{"formula": "CaAu3", "sg": "I4/mmm", "xc": "GGA-PBE", "DOS within ~0.2 eV of EF [states/eV per atom]": 0.343, "mean Fermi velocity ⟨vF⟩ [10⁵ m/s]": 9.150}